2H-MoTe2 in P63/mmc, -1.5% biaxial strain in the (0001) plane
functional: rev-vdW-DF2
lattice strain Δd/d_0 of the (0001) planes: 0.788 %

SiP2O7 in #176, +3% biaxial strain in the (0001) plane
functional: PBEsol
lattice strain Δd/d_0 of the (0001) planes: -0.798 %

SnZrO3 in #160, -1% biaxial strain in the (0001) plane
functional: PBEsol
lattice strain Δd/d_0 of the (0001) planes: 1.135 %

SnTiS2Se2 in #156, -1% biaxial strain in the (0001) plane
functional: rVV10
lattice strain Δd/d_0 of the (0001) planes: 0.806 %

ordered Ga0.5Al0.5As0.5Sb0.5 in #156, -1% biaxial strain in the (0001) plane
functional: PBE
lattice strain Δd/d_0 of the (0001) planes: 0.413 %

14H-SiC in P3m1, -1.2% biaxial strain in the (0001) plane
functional: PBEsol
lattice strain Δd/d_0 of the (0001) planes: 0.276 %

graphite (C) in #194, +0.5% biaxial strain in the (0001) plane
functional: r2SCAN+rVV10
lattice strain Δd/d_0 of the (0001) planes: 0.120 %

ordered Ge0.625Si0.375 in #160, -1.5% biaxial strain in the (0001) plane
functional: LDA
lattice strain Δd/d_0 of the (0001) planes: 0.625 %

CsLaS2 in #166, +1% biaxial strain in the (0001) plane
functional: PBEsol
lattice strain Δd/d_0 of the (0001) planes: -0.736 %

Ru2Rh3Co3 in #156, +2% biaxial strain in the (0001) plane
functional: PBEsol
lattice strain Δd/d_0 of the (0001) planes: -1.164 %

RuCo5 in #164, -2.4% biaxial strain in the (0001) plane
functional: PBE
lattice strain Δd/d_0 of the (0001) planes: 1.534 %

CdCl2 in R-3m, +1% biaxial strain in the (0001) plane
functional: PBE+D3(BJ)
lattice strain Δd/d_0 of the (0001) planes: -0.993 %

ordered WSe1.25Te0.75 in #156, -3.6% biaxial strain in the (0001) plane
functional: PBE+D3(BJ)
lattice strain Δd/d_0 of the (0001) planes: 1.523 %

LaYO3 in P3m1, +2.4% biaxial strain in the (0001) plane
functional: PBE
lattice strain Δd/d_0 of the (0001) planes: -2.725 %

ordered PbS0.6Te0.4 in #166, +1.6% biaxial strain in the (0001) plane
functional: PBEsol
lattice strain Δd/d_0 of the (0001) planes: -1.789 %

MgO in #166, +0.5% biaxial strain in the (0001) plane
functional: PBEsol
lattice strain Δd/d_0 of the (0001) planes: -0.134 %